PBEsol predicts that Zn2Mg2SiGeO8 (Cm) has a theoretical E_g^dir of 2.132 eV.

optB88-vdW gives ZnCuIrRu (F-43m) a Fermi velocity averaged over the Fermi surface of 2.222 10⁵ m/s.